DFT results

r2SCAN+rVV10 predicts that Y2CaTe4 (space group Pnma) has a theoretical density of 4.68 g/cc, an E_hull (compound itself excluded from the hull) of 179 meV/atom and an E_coh of 4.56 eV per atom.
r²SCAN predicts that aluminum titanate (Al2TiO5) (space group C2/m) has a bulk elastic modulus of 141 GPa.